compound; case; theory; remark; charge state of lowest formation energy over the whole Si band gap [e]
O dangling bond (backed by one Si) with added H near the interface of SiO2 on Si(001) (model 4); within non-crystalline SiO₂, 7.4 Å from interface no. 1; HISS; "one site in one model; shallow levels aren't counted; a lower structure may be missing"; 0.00